First-principles data

| crystal | symmetry | system | theory | ion-clamped dielectric constant passed to AMSET |
|---|---|---|---|---|
| CaAl2Si2-type BaMg₂As₂ | - | temperature: 300, bands: hse06, carriers: electrons, doping: 19 | perturbation theory (r2SCAN) | 7.8 |
| trigonal Cs₃Bi₂Br₉ | P3̄m1, #164 | temperature: 300, bands: hse06, carriers: holes, doping: 19 | perturbation theory (r2SCAN) | 3.9 |
| orthorhombic HfGeTe₄ | Cmc2₁, #36 | temperature: 600, bands: hse06, carriers: holes, doping: 19 | perturbation theory (r2SCAN) | 13.3 |
| orthorhombic ZnBe₂S₃ | Imm2, #44 | temperature: 300, bands: hse06, carriers: holes, doping: 19 | perturbation theory (r2SCAN) | 5.1 |